[PBEsol on HSE06 geometries] 4H-SiC (P63mc), interstitial C next to interstitial H, 4H polytype, charge 0, spin 1/2, about Cs symmetry, nucleus: Si with 4 C at 1.77 to 1.89 Å, 1.77 Å from the atom with the most spin (remark: the isotropic part lacks core polarization): isotropic ²⁹Si hyperfine coupling a = 22.0 MHz, axial ²⁹Si hyperfine coupling b (A∥ = a + 2b) = 0.50 MHz
[DD-PBE0 on HSE06 geometries] c-Si, Al_Si-Cr_i associate, charge +1, spin 2, about Cs symmetry, nucleus: Si with 3 Si at 2.35 to 2.37 Å, 1 Al at 2.55 Å and 1 Cr at 2.65 Å, 2.65 Å from the atom with the most spin, mean of 2 alike (remark: the isotropic part lacks core polarization): isotropic ²⁹Si hyperfine coupling a = 5.84 MHz, axial ²⁹Si hyperfine coupling b (A∥ = a + 2b) = 2.16 MHz
[r²SCAN on HSE06 geometries] beta-Si3N4 (P63/m, No. 176), C_N-O_i associate, charge 0, spin 1/2, on the N site with 3 Si at a mean 1.74 Å, about Cs symmetry, nucleus: Si with 4 N at 1.73 to 1.74 Å, 4.81 Å from the atom with the most spin, mean of 2 alike (remark: the isotropic part lacks core polarization): isotropic ²⁹Si hyperfine coupling a = -5.73 MHz, axial ²⁹Si hyperfine coupling b (A∥ = a + 2b) = -0.66 MHz
[PBEsol on HSE06 geometries] α-quartz SiO2 (P3221, No. 154), C_Si-Cu_i associate, charge 0, spin 1/2, about C2 symmetry, nucleus: Si with 4 O at 1.58 to 1.63 Å, 3.09 Å from the atom with the most spin, mean of 2 alike (remark: the isotropic part lacks core polarization): isotropic ²⁹Si hyperfine coupling a = 1.46 MHz, axial ²⁹Si hyperfine coupling b (A∥ = a + 2b) = -0.94 MHz